First-principles data

CuRu5Ni4 (No. 123) by PBEsol => formation energy 0.21 eV per atom
NiBiO3 (No. 221) by SCAN (remark: doubtful: it includes the strain energy of another functional's geometry) => formation energy -1.04 eV per atom
Ni5Si (P-62m) by mBEEF => formation energy -0.25 eV per atom
HfLu2MgO6 (No. 146) by PBEsol => formation energy -3.44 eV per atom
Mn2Li2Na12O9 (No. 147) by PBE+U => formation energy -1.61 eV per atom
InLu2Si2 (No. 71) by PET-OMat-S (machine-learned potential) => formation energy -0.55 eV per atom
Ga2Nb5TiC2 (No. 38) by MACE-MPA-0 (machine-learned potential) => formation energy -0.55 eV per atom
AlRuLa (No. 12) by r2SCAN+rVV10 (remark: doubtful: it includes the strain energy of another functional's geometry) => formation energy -0.47 eV per atom
ZnGeAs2 (No. 115) by r2SCAN => formation energy -0.21 eV per atom [expt.: ZnGeAs2 (I-42d): formation enthalpy = -73.2 kJ/mol]
SnAlRu3Y (No. 191) by r2SCAN => formation energy -0.27 eV per atom
B5Al3N4As4 (No. 160) by PBEsol => formation energy -0.24 eV per atom
AlCd2AuTe4 (No. 121) by LDA (remark: doubtful: it includes the strain energy of another functional's geometry) => formation energy -0.30 eV per atom
AuKS2O8 (No. 2) by WC (remark: doubtful: it includes the strain energy of another functional's geometry) => formation energy -1.26 eV per atom
Ag8In3Au (R3m) by PET-MAD-S 1.6 (machine-learned potential) => formation energy 0.08 eV per atom
Hg2PdTl2Cl8 (No. 12) by rMS-RPBEl (remark: doubtful: it includes the strain energy of another functional's geometry) => formation energy -0.59 eV per atom
Sn2ZrTe6 (No. 164) by r2SCAN+D3(BJ) => formation energy -0.44 eV per atom
Tl3AsO4 (No. 218) by SevenNet-0 (machine-learned potential) => formation energy -1.04 eV per atom
Bi2PbS4 (No. 63) by r2SCAN => formation energy -0.49 eV per atom
Fe4ReV (No. 216) by BEEF-vdW (remark: doubtful) => formation energy 0.03 eV per atom
LaIn2O4 (Cmcm) by PBEsol => formation energy -2.02 eV per atom
Al5CoRu5Nb (No. 119) by HSE06 (remark: doubtful: it includes the strain energy of another functional's geometry) => formation energy -0.81 eV per atom
HgLiNaTe2 (No. 119) by r2SCAN => formation energy -0.71 eV per atom
SnHfZn3O7 (No. 107) by r2SCAN => formation energy -1.69 eV per atom
Sn2V2S5Se3 (No. 6) by LDA (remark: doubtful: it includes the strain energy of another functional's geometry) => formation energy -0.62 eV per atom